Calculated properties

GGA-PBEsol run on Mn (space group Im-3m) finished: density of states within about 0.2 eV of the Fermi energy = 2.018 states/eV per atom, mean Fermi speed = 2.897 10⁵ m/s, spin polarization around the Fermi energy = 36.24 %, shear modulus (VRH average) = 53.11 GPa, E_Hill = 149.0 GPa, c11 = 263.3 GPa; vs measured: Mn (I-43m): shear modulus = 76.5 GPa; Mn (α, complex cubic, I-43m): Young's modulus = 200 GPa
GGA-PBE run on Ca2ScNbO6 (space group P4/mmm) finished: average electron effective mass = 0.42 m_0
GGA-PBE run on Ag2CuSn (space group Pmm2), -0.5% uniaxial strain along [001] finished: theoretical energy gap = 0.00 eV
GGA-PBEsol run on ordered Sn0.125Ge0.875 (space group Cm), (001)-plane biaxial strain: +1% finished: density of states within about 0.2 eV of the Fermi energy = 0.039 states/eV per atom, strain energy = 1.643 meV per atom, direction-averaged in-plane stress σip (positive for tension) = 1.196 GPa
LDA run on VTi3Si4 (space group Pmmm) (remark: doubtful: it includes the strain energy of another functional's geometry) finished: E_form = -0.56 eV atom⁻¹
GGA-PBEsol run on ordered Sn0.5Si0.5C (space group P3m1), ordered P3m1 structure with 38% unlike-atom pairs (remark: doubtful: it includes the strain energy of another functional's geometry) finished: E_form = 0.54 eV atom⁻¹
r²SCAN run on NiSb (space group Fm-3m) (remark: doubtful: it includes the strain energy of another functional's geometry) finished: relative total energy (P63/mmc phase taken as zero) = 304.6 meV per atom
PET-MAD-S 1.6 (machine-learned potential) run on NbMoCN (space group P3m1), -1.2% biaxial strain in the (0001) plane finished: strain energy = 4.504 meV per atom, direction-averaged in-plane stress σip (positive for tension) = -5.442 GPa